First-principles data

orthorhombic rhodium silicide (RhSi) (Pnma), dissolved Ni, rich limits set by the pure elements or spontaneous vacancies, ignoring other compounds
functional: r2SCAN
remark: this method missed its lab check
activation energy for Rh-vacancy-mediated diffusion at equilibrium under Rh-rich conditions, referenced to the most stable site: 5.60 eV
activation energy for Si-vacancy-mediated diffusion at equilibrium under Rh-rich conditions, referenced to the most stable site: 1.91 eV
activation energy for Rh-vacancy-mediated diffusion at equilibrium under Si-rich conditions, referenced to the most stable site: 3.91 eV
activation energy for Si-vacancy-mediated diffusion at equilibrium under Si-rich conditions, referenced to the most stable site: 6.98 eV